Simulation summary

DFT (r2SCAN) run on AuMg6(1 1 0) slab (Cmcm) finished: surface energy = 0.81 J/m²
DFT (r2SCAN) run on Sc6O5 (C2/m) finished: shear modulus = 84 GPa, Young's modulus = 216 GPa